Calculated properties

Q: What does HSE06 give for Ba₃Zn₄Ge₂(110) [C2/m] (t_film = 12.4 Å)?
A: The electron work function is 3.07 eV.

Task: estimate the PBEsol result for YCu₄(001) [I4/mmm] (t_film = 6.7 Å).
Answer: electron work function 3.60 eV

Task: estimate the r2SCAN result for LiNbIrAl(110) [F4̄3m] (t_film = 6.5 Å).
Answer: electron work function 3.67 eV

Q: What does PBEsol give for a (101) film of TaAs2 (about 10 Å thick, with Ge for the outermost As)?
A: The electron work function is 4.67 eV.

Task: estimate the PBEsol result for the (11-20) surface of SrAuBi [P-6m2] (7.2 Å film) (remark: doubtful).
Answer: electron work function 3.41 eV

Q: What does PBEsol give for a (100) film of IrNi₄ (parent-cubic {310} orientation, thickness of about 8 Å, with replacement of the outermost nickel by platinum)?
A: The electron work function is 5.32 eV.

Q: What does optPBE-vdW give for Au₃Bi₅Sb(101̄0) [P31m] (t_film = 17.6 Å)?
A: The electron work function is 4.26 eV.

As measured, Te (P3121) has a work function of 4.7 eV (polycrystal, preferred literature value).
Q: What does PBEsol give for the (001) surface of Te [Pm-3m] (9.5 Å film) (remark: doubtful)?
A: The electron work function is 4.43 eV.

Task: estimate the LDA result for Ti₃Sb(101) [I4/mcm] (t_film = 4.6 Å).
Answer: electron work function 3.60 eV

Task: estimate the r2SCAN result for the (001) surface of PdNi2P [Cmcm] (9.7 Å film).
Answer: electron work function 4.20 eV

Q: What does r2SCAN+SOC give for the (001) surface of CaMgIn [Pnma] (4.4 Å film)?
A: The electron work function is 3.05 eV.

Q: What does vdW-DF2 give for NbCo₂Ni(0001) [R3̄m] (t_film = 18.5 Å)?
A: The electron work function is 5.17 eV.

Q: What does PBEsol give for TiMoAlC(112̄0) [P6₃mc] (t_film = 6.0 Å)?
A: The electron work function is 3.73 eV.

Q: What does r2SCAN give for the (110) surface of Ti2ZnGe3 [Amm2] (7.7 Å film)?
A: The electron work function is 4.28 eV.

In experiments on YSi2 (phase not stated), the work function is 3.48 eV (thermionic emission).
Q: What does r2SCAN give for the (110) surface of ThSi2-type YSi2 [I41/amd] (5.5 Å film)?
A: The electron work function is 3.89 eV.

Task: estimate the PBEsol result for CoTi₂Si₂(100) [P4/mbm] (t_film = 8.8 Å).
Answer: electron work function 4.13 eV